Simulation summary

Calculations on ordered Hf0.5Ti0.5Ge (Amm2, no. 38) ((001)-plane biaxial strain: +2%) with DFT-PBE yield a D(E) averaged from about 0.2 eV below to about 0.2 eV above EF of 0.529 states/eV per atom, an elastic strain energy of 10.30 meV/atom and an avg. in-plane stress (+ = tension) of 4.227 GPa.

With DFT-PBE, we obtain for Li2NiAlO4 (C2/m) (+1.5% biaxial strain in the (001) plane, other dimensions held) a D(E) averaged from about 0.2 eV below to about 0.2 eV above EF of 0.214 states/eV per atom, a spin polarisation near the Fermi level of 99.99 % and a maximum atom-resolved spin moment of 0.772 μ_B.

Calculations on Cu2GeTe3 (Imm2) (+1% biaxial strain in the (100) plane) with DFT-PBEsol yield a D(E) averaged from about 0.2 eV below to about 0.2 eV above EF of 0.181 states/eV per atom, an elastic strain energy of 1.304 meV/atom and an avg. in-plane stress (+ = tension) of 0.858 GPa.

With DFT-PBEsol, we obtain for TiV2 (Fd-3m) (on the lattice of HfV2) a D(E) averaged from about 0.2 eV below to about 0.2 eV above EF of 2.478 states/eV per atom, a spin polarisation near the Fermi level of -39.84 % and a maximum atom-resolved spin moment of 0.357 μ_B.